First-principles data

Crystal	Symmetry	Case	Theory	Remark	top zone-centre optical mode [cm-1]
AgBiOSe	P4/nmm	+1.5% (110) biaxial strain	DFT (PBEsol)	without LO-TO splitting	404